With PBEsol ΔSCF on r2SCAN+rVV10 geometries, we obtain for a surface As atom (bonded to 2 Ga and In, and to F of the adsorbate; 0.7 Å below the adsorbate-free surface's top heavy atom) beside reacted SF6 (split into F3S (with no bond to the surface), F (on In), F (on As) and F (on Ga)) on clean In0.5Ga0.5As(110) (coverage 0.69 per nm²) (remark: its lab check passed, but had no case like this; the alloy is an ordered stand-in; its calibration, in a metal, may not carry over; other products may be lower) an As 3d5/2 binding energy (referenced to the vacuum level of the adsorbate-free surface, calibrated to one measured line) of 46.77 eV.

Calculations on Sb_Si-Se_Si in diamond cubic Si (charge 0, spin 1/2, about C3v symmetry, nucleus: Si with 4 Si at 2.36 Å, 5.8 Å from the atom with the most spin, mean of 6 alike) with PBEsol on HSE06 geometries (remark: probably depends on the cell's size; the isotropic part lacks core polarization) yield a ²⁹Si isotropic hf coupling (A_xx + A_yy + A_zz)/3 of -20.3 MHz and a ²⁹Si anisotropic HFCC A_aniso (A∥ = A_iso + 2A_aniso) of -0.31 MHz.

Calculations on an O atom (bonded to 1 Ga and 2 Zn at 1.82 to 1.94 Å) in amorphous Ga-Zn oxide (Ga:Zn = 1:1) (defect-free, quenched sample 3) with r2SCAN meta-GGA (remark: such values missed their lab check; a learned potential made the glass) yield a ¹⁷O quadrupolar coupling constant C_Q of 4.47 MHz and an EFG asymmetry parameter η of 0.82.

With r2SCAN on HSE06 geometries, we obtain for In_Ga-F_i in wurtzite GaN in P63mc, No. 186 (charge 0, spin 1/2, about C1 symmetry, nucleus: Ga with 4 N at 1.93 to 1.99 Å and 1 F at 2.01 Å, 1.99 Å from the atom with the most spin) (remark: this charge is never the stable one; the isotropic part lacks core polarization; in a test radical the isotropic part was over 25% off the all-electron value) an isotropic hyperfine parameter a(⁶⁹Ga) of -56.4 MHz and a dipolar hyperfine coupling T(⁶⁹Ga) (A∥ = A_iso + 2T) of -1.82 MHz.

With HSE06 on r2SCAN geometries, we obtain for an O atom (bonded to 1 In and 2 Zn; to 2 In and 2 Zn without the defect; 3.05 Å from the defect) at an O vacancy (charge 0; the missing O was bonded to 3 In and 1 Zn; nearest metals In at 1.8 Å, In at 2.0 Å, Zn at 2.5 Å, In at 2.7 Å and In at 3.5 Å) in amorphous In-Zn oxide (In:Zn = 1:3) (remark: such values missed their lab check; a learned potential made the glass; it may ionize in a larger cell) a ¹⁷O quadrupolar coupling constant C_Q of -4.57 MHz.

With r2SCAN meta-GGA, we obtain for Ga diffusing interstitially in Ni3Si in Pm-3m, No. 221 (remark: not checked against measurements) a migration barrier within the (010) plane of 0.97 eV, a 3D migration barrier of 1.38 eV and a solution energy at the highest saddle point, relative to bulk Ga of 4.51 eV.

With HSE06 hybrid DFT, we obtain for a Ni_La center in A-type La2O3 (charge -2, spin 1/2, about C1 symmetry, nucleus: La with 7 O at 2.37 to 2.72 Å and 1 Ni at 3.02 Å, 3.02 Å from the atom with the most spin) (remark: hardly checked against measurements for such a metal; the isotropic part lacks core polarization) a principal ¹³⁹La hyperfine coupling of smallest magnitude of -4.93 MHz, an intermediate-magnitude principal value of the ¹³⁹La hyperfine tensor of -5.27 MHz and an eigenvalue of the ¹³⁹La hyperfine interaction tensor with the largest absolute value of -7.07 MHz.

With HSE06 hybrid DFT, we obtain for a Ba_Al center in ordered Sc0.125Al0.875N in Cm, No. 8 (an ordered alloy, on the 2a site with 4 N neighbours at a mean 1.91 Å) (remark: a lower state may be missing; a further charge may be stable; not checked against measurements) a lowest stable charge state q of -1 e.